{"formula": "Nb3Te4S2", "sg": "C2/m", "xc": "r²SCAN+rVV10, quasi-harmonic to first order", "mean α_L (r²SCAN, 300–1000 K) [×10⁻⁶ K⁻¹]": 17.5, "r2SCAN thermal pressure coefficient at 300 K [MPa/K]": 1.41, "r2SCAN-calculated mean Grüneisen constant at 300 K": 0.90, "direction-averaged linear expansion coefficient α_L(300 K) computed with the r2SCAN functional [×10⁻⁶ K⁻¹]": 16.8}